We ran B3LYP-D4/C-PCM on the third transition state in the aqueous cleavage of the Nb-N bond of NbO(OH)2-NHNbO(OH)2 (a cluster model of the oxidised surface of a nitride of Nb) by HF (3 further explicit waters, etchant at 1 mol/L, a path on which the metal first binds the new group; at this point: Nb-N breaks and H transfer) and found that its Nb–N distance to the leaving group is 2.964 Å and its imaginary frequency magnitude is 56 cm-1.
We ran HSE06 on r2SCAN geometries on an O atom (bonded to 3 In at 2.03 to 2.12 Å) in amorphous In-Zn oxide (In:Zn = 5:1) (defect-free, quenched sample 5) (remark: such values missed their lab check; a learned potential made the glass) and found that its ¹⁷O quadrupolar coupling constant C_Q is 5.58 MHz.
We ran r²SCAN on a carbon–scandium defect pair (CO–ScHf) in HfZrO4 (space group #7) (polar orthorhombic phase, Hf and Zr in alternate (001) planes, charge -1, on the O site with 2 Hf at 2.04 to 2.13 Å and 1 Zr at 2.17 Å) and found that its O Bader charge (one atom, 1.4 Å from the defect center) is -1.20 e, its O Bader charge (one atom, 2.3 Å from the defect center) is -1.35 e, its O Bader charge (one atom, 2.4 Å from the defect center) is -1.31 e, its Zr Bader charge (one atom, 2.6 Å from the defect center) is 2.49 e, its O Bader charge (one atom, 2.7 Å from the defect center) is -1.34 e and its O Bader charge (one atom, 2.8 Å from the defect center) is -1.34 e.
When the band of the C-C stretch of CH3 bonded to C (mixed with the rock of CH3 bonded to C; one mode per cell) at the reacting site before the step O-H* + O-Ru(EtCp)* → (O)2Ru* + EtCpH (earlier: Ru(EtCp)(dmpd) binds at O-H and loses dmpd as Hdmpd; dmpd = 2,4-dimethylpentadienyl) on amorphous SiO2 surface with 4.1 OH groups per nm² (1.5 nm² cell) is calculated with r2SCAN+rVV10 (remark: one small patch, and a learned potential made the glass), the bond length averaged over the stretching bonds is 1.525 Å, the longitudinal Cartesian force constant between the bonded atoms is 18.1 eV/Å² and the weight of the assigned motion in the band is 38 %.
When MoO2Cl2 adsorbed on GaN(0001) with 3/4 ML F (three F per four top Ga atoms) (coverage 0.95 per nm², intact) is calculated with r2SCAN+rVV10 (remark: the slab has an unscreened polarization field; a bond of the surface opens), the adsorbate net charge from Bader analysis is 0.09 e and the adsorption-induced vacuum level shift is -0.88 eV.
When NO on Hf/N-terminated HfN(100) is calculated with detailed balance with unit sticking on r2SCAN+rVV10//rev-vdW-DF2 (remark: the same calculation in rev-vdW-DF2 missed its lab check on binding energies), the lg(k_des/s⁻¹) at T = 200 °C is -18.0, the lg(k_des/s⁻¹) at T = 300 °C is -11.9 and the lg(k_des/s⁻¹) at T = 400 °C is -7.7.
When interstitial Rh in beta-Si3N4 (space group P63/m) (charge 0, spin 1/2, about C1 symmetry, nucleus: Rh with 4 N at 2.38 to 2.58 Å and 2 Si at 2.52 to 2.72 Å, part of the defect and with the most spin) is calculated with HSE, the spin-up minus spin-down electron count in the atom's Voronoi cell is 0.881 electrons, the net s-electron spin within the atom's projector augmented-wave sphere is -0.001 electrons, the p-orbital spin population in the atom's PAW sphere is 0.001 electrons and the d-projected spin magnetization within the atom's PAW sphere is 0.846 electrons.
We ran r2SCAN+rVV10 on rev-vdW-DF2 geometries on an ordered monolayer of the phosphonic acid C12H11O3P (R-PO(OH)2 → RPO3H* + ½ H2, R = biphenyl-4-yl) on Co(0001) (clean surface) (remark: this kind of calculation missed its lab check) and found that its optimal packing density among 3.17, 3.81 and 4.76 (lowest energy per molecule) is 3.17 molecules/nm².
When an O atom (bonded to 1 In and 2 Ga; 3.95 Å from the defect) at an O vacancy holding one H (charge -1; as H on metal; the missing O was bonded to 1 In and 2 Zn; nearest metals Zn at 1.8 Å, Zn at 2.0 Å, In at 2.1 Å, In at 3.3 Å and Ga at 3.4 Å) in amorphous In-Ga-Zn oxide (In:Ga:Zn = 3:1:2) is calculated with HSE06 on r2SCAN geometries (remark: such values missed their lab check; a learned potential made the glass; it may ionize in a larger cell; metals trap two of the electrons, and in HSE06 such forms are almost never as stable as charge +1), the ¹⁷O quadrupolar coupling constant C_Q is 5.20 MHz.
We ran PBEsol ΔSCF on r2SCAN+rVV10 geometries on a C atom (bonded to 3 H and N) of intact adsorbed MeNH2 on hydroxylated monoclinic HfO2(-111), with 2.3 terminal OH and 2.3 bridging OH per nm² (coverage 0.76 per nm²) (remark: not checked against measurements) and found that its core-level C 1s binding-energy shift (relative to C bonded to 3 H and N in gaseous MeNH2) is -0.46 eV.
We ran r2SCAN on HSE06 geometries on an indium-on-phosphorus antisite defect (InP) in InP (charge 0, spin 1, about C3v symmetry, nucleus: P with 4 In at 2.56 to 2.57 Å, 4.19 Å from the atom with the most spin, mean of 6 alike) and found that its spin-up minus spin-down electron count in the atom's Voronoi cell is 0.073 electrons.
We ran binary-encounter-Bethe (BEB) theory on G0W0 levels//ωB97X-D3(BJ) on gaseous BCl2(OtBu) (name: (tert-butoxy)dichloroborane) (remark: not checked against measurements) and found that its Maxwellian-averaged ionization rate coefficient at an electron temperature of 2 eV is 2.7e-16 m³/s, its Maxwellian-averaged ionization rate coefficient at an electron temperature of 3 eV is 2.9e-15 m³/s, its Maxwellian-averaged ionization rate coefficient at an electron temperature of 5 eV is 2.3e-14 m³/s and its Maxwellian-averaged ionization rate coefficient at an electron temperature of 10 eV is 1.3e-13 m³/s.